Simulation summary

At the r2SCAN level, an O atom (bonded to 2 Ga and 1 Zn; to 2 Ga and 2 Zn without the defect; 3.59 Å from the defect) at interstitial H (charge -1; as a hydroxyl; nearest metals Ga at 2.4 Å, Zn at 2.4 Å, Ga at 2.7 Å, Ga at 2.8 Å and Ga at 2.8 Å) in non-crystalline Ga-Zn oxide of metal composition Ga:Zn = 1:1 (remark: not checked against measurements; a learned potential made the glass; metals trap two of the electrons, and in HSE06 such forms are almost never as stable as charge +1; includes a lasting rearrangement of the glass; without the cell's charged background, about 0.2 eV higher per unit of positive charge; with the core hole its sign may differ) shows an initial-state O 1s binding-energy shift (relative to its element's mean in the defect-free film) of 0.17 eV and an initial-state O 1s binding-energy shift (relative to the same atom without the defect) of -0.53 eV. At the rev-vdW-DF2 level, H abstraction from adsorbed SiH3OC(CH3)(CHC(CH3)(O)), giving SiH2OC(CH3)(CHC(CH3)(O))* + H*, on Rh(111) (remark: this method missed its lab check; the path may rise further; the barrier may be far too high, as the path may not begin at the reactant's lowest pose; it probably has a faster way to split; only an estimate, as no saddle converged; a reactant or product has no intact minimum; further bonds break past the saddle) shows an energy of the transition state relative to the gas-phase reactant of -0.81 eV. At the RPBE level, H2 adsorbed on the clean Ru(0001) surface (adsorbed as the whole molecule, 0.99 per square nanometre) (remark: partly dissociated, with a bond stretched by over 18%; at best metastable, as a reacted form is lower in r2SCAN+rVV10) shows a shortest bond from adsorbate H to surface Ru of 1.73 Å. According to DD-r2SCAN, a complex of substitutional C and a Cl interstitial defect in silicon-I (minimum-energy configuration at every charge state) has a lowest principal value of the elastic dipole (positive if it expands the crystal) (charge +1, Fermi level at the valence band top) of -10.4 eV, a middle principal value of the elastic dipole (positive if it expands the crystal) (charge +1, Fermi level at the valence band top) of -9.2 eV and a highest principal value of the elastic dipole (positive if it expands the crystal) (charge +1, Fermi level at the valence band top) of 12.9 eV. According to HSE06 on r2SCAN geometries, an O atom (bonded to 2 In, 1 Ga and 1 Zn; 3.13 Å from the defect) at an O vacancy (charge 0; the missing O was bonded to 3 In and 1 Ga; nearest metals In at 1.7 Å, In at 2.2 Å, Ga at 2.2 Å, In at 2.3 Å and Ga at 3.5 Å) in am-InGaZnO4 (remark: such values missed their lab check; a learned potential made the glass; it may ionize in a larger cell) has a quadrupole coupling C_Q of ¹⁷O of 1.14 MHz. At the r2SCAN+rVV10 level, a freestanding Hf0.5Zr0.5O2 membrane with (-101) faces and 7 cation layers, derived from the monoclinic P21/c polymorph (alternately stacked hafnium and zirconium planes, uncoated) (remark: not checked against measurements) shows a mean bond length of O bound to 2 cations (at the surface) of 2.00 Å, a mean Bader charge of O bound to 2 cations (at the surface) of -1.29 e, a mean bond length of O bound to 3 cations (at the surface) of 2.10 Å and a mean Bader charge of O bound to 3 cations (at the surface) of -1.30 e. According to r2SCAN-D4/SMD//B3LYP-D4, the transformation of HCl plus InCl2(AsH2)(H2O) into AsH3 plus InCl3(H2O) under aqueous conditions (1 M undissociated species in pure water, implicit solvent only) (remark: checked against only a few measurements) has a Gibbs energy of reaction at 25 °C of -28.7 kJ/mol. At the r2SCAN-D4//ωB97X-D3(BJ) level, gaseous BCl(NH3) (name: amminechloroboron) (remark: not checked against measurements) shows a vertical ionization energy of 6.92 eV and an adiabatic ionization energy of 6.28 eV. According to HSE06 ΔSCF on r2SCAN geometries, an O atom (neighbours In at 2.08 Å (which has 5 O), In at 2.15 Å (5 O), In at 2.15 Å (5 O), In at 2.42 Å (6 O)) in non-crystalline In-Ga oxide of metal composition In:Ga = 2:1 (non-defective cell, melt-quench realization 1) (remark: not checked against measurements; a learned potential made the glass) has a core-level O 1s binding-energy shift (relative to its element's mean in the defect-free film) of -0.23 eV. According to B2GP-PLYP-D3(BJ)//ωB97X-D3(BJ), the gas-phase dissociative ionization e⁻ + BCl2Br → BCl2⁺ + Br + 2 e⁻ (remark: not checked against measurements) has a thermochemical threshold energy at 0 K of 11.52 eV. At the HSE06 level, a W substitutional on Zr in monoclinic zirconia (P21/c) (minimum-energy configuration at every charge state) (remark: the supercell may bias an open shell's anisotropy; not checked against measurements) shows a transition level above the valence band top at a hydrostatic volume change of -1.5% (+2/+1) of 2.968 eV, a transition level above the valence band top at a hydrostatic volume change of +1.5% (+2/+1) of 2.977 eV, a transition level above the valence band top at -2% biaxial strain in the (001) plane (+2/+1) of 3.106 eV, a transition level above the valence band top at +2% biaxial strain in the (001) plane (+2/+1) of 2.928 eV, a transition level above the valence band top at -1% strain under uniaxial stress along [100] (+2/+1) of 2.995 eV and a transition level above the valence band top at +1% strain under uniaxial stress along [100] (+2/+1) of 2.926 eV. At the PBEsol on HSE06 geometries level, a complex of a N interstitial defect and an O interstitial defect in 4H-silicon carbide (4H polytype, charge 0, spin 1/2, about Cs symmetry, nucleus: Si with 1 O at 1.81 Å, 1 N at 1.83 Å and 3 C at 1.88 to 1.92 Å, 1.83 Å from the atom with the most spin) (remark: this charge is never the stable one; the isotropic part lacks core polarization) shows an isotropic ²⁹Si hyperfine coupling a of 12.8 MHz and an axial ²⁹Si hyperfine coupling b (A∥ = a + 2b) of 0.25 MHz.